Simulation summary

r2SCAN+rVV10 gives the reaction O-H* + TiBr4 → O-TiBr3* + HBr (first ligand exchange) on hydroxylated α-Al<sub>2</sub>O<sub>3</sub>(0001) surface with 15.3 nm⁻² of bridging OH (cell area 1.37 nm²) (remark: not checked against measurements) an energy change on reactant adsorption (adsorbed minus separated) of -1.52 eV, a ΔE from infinitely separated reactants to infinitely separated products of -0.71 eV, a ΔE<sub>rxn</sub> (separated reactants → separated products, best site found) of -1.34 eV, a reaction energy from isolated reactants to adsorbed products (before desorption) of -1.18 eV and a desorption energy E<sub>des</sub> of the gaseous product of 0.47 eV.

RPBE//r2SCAN+rVV10 gives the reaction N-H* + Al(iBu)3 → N-Al(iBu)2* + isobutane (first ligand exchange) on β-Si<sub>3</sub>N<sub>4</sub>(0001) with respective NH<sub>2</sub> and NH surface densities of 6.0 and 6.0 nm⁻² (cell area 1.50 nm²) (remark: not checked against measurements) an energy change on reactant adsorption (adsorbed minus separated) of 0.09 eV, a ΔE from infinitely separated reactants to infinitely separated products of -0.82 eV, a ΔE<sub>rxn</sub> (separated reactants → separated products, best site found) of -0.77 eV, a reaction energy from isolated reactants to adsorbed products (before desorption) of -0.39 eV and a desorption energy E<sub>des</sub> of the gaseous product of -0.43 eV.

HSE06-D3(BJ)//r2SCAN+rVV10 predicts that the etch step Cl(g) → Cl (on its neighbour Si), with none of the surface's bonds parted (the first reaction of Cl• near the Si-Si back bond of (*O)(*Si)(*SiCl)SiCl; O inserted in one of its back bonds) on mono-Cl-terminated Si(100)-(2×1) (one Cl bonded to each dimer atom) (1.18 nm² supercell) (remark: not checked against measurements; without the halogen atom's spin-orbit coupling) has an energy of adsorption before the reaction step (negative if bound) of -0.21 eV.

rev-vdW-DF2//r2SCAN+rVV10 predicts that the reaction Ge-H* + Ti(OiPr)4 → Ge-OiPr* + TiH(OiPr)3 (ligand's swap with surface hydrogen) on Ge(100)-(2×1), with one H on each dimer atom (1.28 nm² cell) (remark: not checked against measurements) has an energy of adsorption before reaction, with negative values for bound states of -0.72 eV, a reaction energy after desorption of the gaseous product, relative to the separated reactants of 1.25 eV, a reaction energy ΔE, separated reactants → separated products, at the most favorable site found of 1.15 eV, a reaction energy from separated reactants to adsorbed products, before desorption of 0.46 eV and an E<sub>des</sub> of the gaseous product of 0.79 eV.

RPBE//r2SCAN+rVV10 predicts that the etch step (*O)SiF3 + H2O(g) → *OH + SiF3(OH)(g) (H2O breaking the last Si-O back bond; once the site has reacted with 2 HF) on α-SiO<sub>2</sub> (cristobalite) (101) functionalized with 4.9 NH<sub>2</sub> groups per nm² (cell area 1.63 nm²) (remark: not checked against measurements; the surface is metastable, as it has a lower form) has an energy change on adsorption of the intact reactant (negative if bound) of 0.07 eV, a relative energy of the separated products (separated reactants = 0) of 0.10 eV, a reaction energy ΔE at the most favourable site found (isolated reactants to isolated products) of -0.09 eV and a reaction energy from separated reactants to adsorbed products of -0.19 eV.

rev-vdW-DF2//r2SCAN+rVV10 gives the etch step (*Si)SiCl3 + HCl(g) → *SiH + SiCl4(g) (HCl breaking the last Si-Si back bond; once the site has reacted with 2 HCl) on Si0.5Ge0.5(100)-(2×1), with one Cl on each dimer atom (at the Si that starts bonded to Cl at 2.04, Cl at 2.04, Cl at 2.04 and Si at 2.38 Å, whose 2.38 Å bond breaks, 1.22 nm² cell) (remark: not checked against measurements; includes the strain of a crowded layer; one random arrangement of the alloy) an energy change on adsorption of the intact reactant (negative if bound) of -0.17 eV.